Calculated properties

Zr3ReAl3Si2 (space group P-62m), +2% uniaxial strain along [0001]
functional: DFT (r2SCAN)
mean transverse strain: -0.602 %

Mg3BN3 (magnesium boron nitride) (space group P4/mmm, tetragonal), +1% uniaxial strain along [001]
functional: hybrid DFT (HSE06)
mean transverse strain: -0.161 %

SrTlO6I (space group P312), -3% uniaxial strain along [1-100]
functional: hybrid DFT (HSE06)
mean transverse strain: 1.190 %

GeSi5 (space group P3m1), -2.4% uniaxial strain along [11-20]
functional: DFT (r2SCAN)
mean transverse strain: 0.421 %

YCo5 (space group P6/mmm), +0.5% uniaxial strain along [11-20]
functional: DFT-PBEsol
mean transverse strain: -0.162 %

PdCu8 (space group I4/mmm, tetragonal), -1.2% uniaxial strain along [001]
functional: DFT (r2SCAN)
mean transverse strain: 0.538 %

HfSn2SSe5 (space group P3m1, trigonal), -0.75% uniaxial strain along [1-100]
functional: HSE06+D3
mean transverse strain: 0.192 %

AlB2-type zirconium diboride, -3% uniaxial strain along [1-100]
functional: DFT (r2SCAN)
mean transverse strain: 0.464 %